First-principles data

r²SCAN gives hexagonal Nb2V3Rh (#194) an intensity reflection coefficient at 450 nm of 59 %, an intensity reflection coefficient at 550 nm of 62 %, an intensity reflection coefficient at 633 nm of 61 % and an intensity reflection coefficient at 650 nm of 61 %.
r²SCAN gives Ag5BiS5 (C2/m) an intensity reflection coefficient at 450 nm of 30 %, an intensity reflection coefficient at 550 nm of 30 %, an intensity reflection coefficient at 633 nm of 24 % and an intensity reflection coefficient at 650 nm of 24 %.